Simulation summary

Within rev-vdW-DF2, decomposition of adsorbed CHCCCHCHC to adsorbed CHCHCCCH and adsorbed atomic carbon on Ni/Si-terminated NiSi(111) is found to have a C–C separation in the transition state of the bond undergoing scission of 2.28 Å, a magnitude of the TS imaginary frequency with the slab atoms held fixed of 270 cm⁻¹, a net Bader charge on the adsorbate in the activated complex of -4.70 e and a ΔZPE‡ (forward) of -0.07 eV. Within rev-vdW-DF2, CCN* → CN* + C* on Ru/Si-terminated RuSi(110) (CsCl structure) is found to have a C–C separation in the transition state of the bond undergoing scission of 2.05 Å, a magnitude of the TS imaginary frequency with the slab atoms held fixed of 158 cm⁻¹, a net Bader charge on the adsorbate in the activated complex of -1.47 e and a ΔZPE‡ (forward) of -0.06 eV.